Simulation summary

r2SCAN+rVV10 gives the band of the antisymmetric deformation of CH3 bonded to C (2 modes per cell) at the reacting site before the step O-H* + O-ZnEt* → (O)2Zn* + C2H6 (earlier: ZnEt2 binds at O-H and loses Et as C2H6) on InGaZnO4 (amorphous, surface OH: 6.9 nm⁻²) (1.2 nm² cell) (remark: not checked against measurements; one small patch, and a learned potential made the glass) an absolute IR intensity A per cell (E-field perpendicular to the surface) of 1.7 km/mol.